Computed values

When the (110) surface plane of CoPd2Ni in Pmmm, No. 47 (8.5 Å thick film) is calculated with GGA-PBEsol, the surface energy is 1.91 J/m2. When a neutral vacancy (site 1 of 2) in dhcp Pd in P6_3/mmc, No. 194 (36-site supercell, all Δμ = 0 relative to the elemental phases) is calculated with GGA-PBEsol, the formation energy is 1.43 eV. We ran GGA-PBEsol on F on the O site (next to 4 Y) in LaYO3 in P-3m1, No. 164 (16.7% F-doped) and found that its lattice constant a is 3.750 Å, its lattice constant c is 12.12 Å, its mean distance from the doped site to its 4 nearest neighbours is 2.305 Å and its change in volume per atom is 0.986 %. We ran rev-vdW-DF2 on a two-dimensional crystal of CdPSe3 in R-3, No. 148 (2 layers thick) and found that its ionization potential is 5.84 eV.